DFT results

formula & space group & functional & remark & heat of formation [eV per atom] \\
\hline
Ga$_4$GeTe$_8$ & C2/m & PBE+D3(BJ) & - & -0.07 \\
VMoS$_5$ & I4mm & LAK & doubtful: it includes the strain energy of another functional's geometry & -0.29 \\
CsCl-type TaW & - & RPBE & doubtful: it includes the strain energy of another functional's geometry & -0.06 \\
Al2ScLuO6 & P3m1 & SevenNet-l3i5 (machine-learned potential) & - & -3.11 \\